First-principles data

With HSE12, we obtain for the (010) surface of CsThS2F in P21/m (4.2 Å film) a calculated Eg of 3.94 eV.

With DFT-HSE06, we obtain for Ge5 Sn1 in Cmc2_1 a calculated Eg of 0.30 eV.

Calculations on a (100) slab of Mg2 N2 Zn1 in I4/mmm (9.4 Å thick film) with HISS yield a calculated Eg of 0.00 eV.

Calculations on a (010) slab of Ca1 Cu2 Ga4 Y1 in Amm2 (10.6 Å thick film) with DFT-HSE06 yield a calculated Eg of 0.00 eV.

With HSE03, we obtain for an ultrathin sheet of Cl3 Li1 Zn1 in Cmc2_1 (2-layer slab) a calculated Eg of 5.85 eV.

Calculations on a (10-11) film of BaGa3 (about 7 Å thick, with Al for the outermost Ga) with DFT-HSE06 yield a calculated Eg of 0.00 eV.

With HSE12, we obtain for C2 Co3 Fe1 Mn2 Sc2 in Fmmm a calculated Eg of 0.00 eV.

Calculations on S2 Ta3 in I4/mmm with r2SCAN+D3(BJ) yield a calculated Eg of 0.00 eV.

With BEEF-vdW, we obtain for a (100) slab of Ge2 Ru2 Y1 in I4/mmm (6.3 Å thick film) a calculated Eg of 0.00 eV.

With DFT (LDA), we obtain for a sheet of Nb2WS4Se2 in Cm (2 layers) a calculated Eg of 0.00 eV.

Calculations on the (100) surface of ZrPd2Al5 in I4/mmm (6.1 Å film) with DFT-HSE06 yield a calculated Eg of 0.00 eV.

Calculations on a (010) slab of O5 Rb1 Sr2 Ta1 in Immm (9.4 Å thick film) with HSE03+SOC yield a calculated Eg of 2.34 eV.

With DFT (LDA), we obtain for a (100) surface slab of Au2 Pd1 Sn6 (thickness t ≈ 10 Å (ordered-cell indices), In substitution at the outermost Sn sites) a calculated Eg of 0.00 eV.

Calculations on the (110) surface of Sc2RuPd in P4/mmm (9.1 Å film) with DFT-r2SCAN yield a calculated Eg of 0.00 eV.

Calculations on SrGaSi in P-6m2 with DFT-HSE06 yield a calculated Eg of 0.00 eV.

With HISS, we obtain for a (100) slab of S2 Sn1 Sr1 in Pmn2_1 (4.1 Å thick film) a calculated Eg of 2.88 eV.

With optB88-vdW, we obtain for BaIr in Pnma a calculated Eg of 0.00 eV.

With DFT-HSE06, we obtain for a (001) slab of In1 Rh4 Sn6 in I-42m (4.8 Å thick film) a calculated Eg of 0.00 eV.

Calculations on a (001) slab of NaCl-type AmP (8.4 Å thick film) with DFT-r2SCAN yield a calculated Eg of 0.00 eV.

With DFT-HSE06, we obtain for a (100) slab of Ba1 Cu2 Hf1 Se4 in I222 (12.6 Å thick film) a calculated Eg of 2.25 eV.

Calculations on a (101) slab of Nb3 Si2 in P4/mbm (9.3 Å thick film) with DFT-HSE06 yield a calculated Eg of 0.00 eV.

With DFT-r2SCAN, we obtain for a (100) slab of Ca1 Co2 Sn2 in I4/mmm (8.3 Å thick film) a calculated Eg of 0.00 eV.

With r2SCAN+rVV10, we obtain for a (10-10) slab of wurtzite LiBr (3.6 Å thick film) a calculated Eg of 6.09 eV. In the lab, bulk LiBr (Fm-3m) shows a band gap of 7.9 eV.

With HSE12, we obtain for a (11-20) slab of Ga1 H1 Si1 Sr1 in P3m1 (8.3 Å thick film) a calculated Eg of 1.20 eV.

Calculations on a (010) surface slab of Ir2 Ta1 (about 12 Å thick, with cobalt in place of the outermost iridium) with PBEsol+DMFT yield a calculated Eg of 0.00 eV.

With DFT-HSE06, we obtain for O4 Sb1 Sc1 in P2_1/c a calculated Eg of 4.18 eV.

Calculations on a (11-20) surface slab of Ag1 Cu2 Ru1 (~8 Å thick) with DFT-r2SCAN yield a calculated Eg of 0.00 eV.

Calculations on a (100) slab of Br4 K2 Sn1 in C2/m (6.2 Å thick film) with evGW0@r2SCAN yield a calculated Eg of 5.44 eV.

Calculations on a (010) slab of Li2 Na2 Np1 O5 in Cm (4.5 Å thick film) with HSE12s yield a calculated Eg of 4.05 eV.

Calculations on a (001) slab of Al1 Fe2 in I4_1/amd (11.2 Å thick film) with DFT (LDA) yield a calculated Eg of 0.00 eV.

With DFT (LDA), we obtain for an ultrathin sheet of Br6 Hf1 Li2 in P-31m (2-layer slab) a calculated Eg of 3.21 eV.

Calculations on cubic Mg2Si with DFT-HSE06 yield a calculated Eg of 0.58 eV. Experiment gives it a band gap of 0.77 eV (cubic).